Simulation summary

Compound & System & Theory & Remark & log10(r$_{net}$ / s⁻¹) per site at 150 °C, competing reactions neglected & log10(r$_{net}$ / s⁻¹) per site at 250 °C, competing reactions neglected & log10(r$_{net}$ / s⁻¹) per site at 350 °C, competing reactions neglected & log10(r$_{net}$ / s⁻¹) per site at 450 °C, competing reactions neglected \\
\hline
amorphous HfO$_{2}$ with 6.7 OH per 100 Å² of surface & reaction MoCp2H2 → MoH(C5H5)2* + H* (MoCp2H2 = bis(cyclopentadienyl)dihydridomolybdenum), 1.19 nm² supercell, gas pressure 10 Pa & transition-state theory on HSE06-D3(BJ)//r2SCAN+rVV10 & r2SCAN+rVV10 missed its lab check on sticking probabilities; from a constrained structure, not a true saddle; one patch of a glass that a learned potential made; the product can fall back, so it assumes a further step that takes 1 s; with estimated vibrations & -20.6 & -16.8 & -15.4 & -15.2 \\